Computed values

DFT (PBEsol) run on ordered Mg0.5Zn0.5O [I41/amd], pressurized to 7.5 GPa finished: lowest ω_opt(Γ) (< 0 if imaginary) = 162.5 1/cm, direction-averaged lattice contribution to the thermal conductivity at 300 K = 20.64 W/mK, κph(300 K) perpendicular to the c axis = 21.19 W/mK, phonon thermal conductivity along the c-axis at 300 K = 19.53 W/mK, Tr(κL)/3 at 300 K with zero isotopic mass variance = 20.99 W/mK